Simulation summary

Q: What does PBE give for aluminum niobate (AlNbO4) in P-4m2, tetragonal (at 6 GPa)?
A: The relative volume change is -3.213 %.

Task: estimate the PBEsol result for WMoN2 in P3m1, trigonal (at 6 GPa).
Answer: relative volume change -1.474 %

Task: estimate the r²SCAN result for TaCrAlC in P-3m1, trigonal (at 10 GPa).
Answer: relative volume change -4.332 %

Task: estimate the rev-vdW-DF2 result for CdSnS2 in P4mm, tetragonal (at 0.5 GPa).
Answer: relative volume change -2.091 %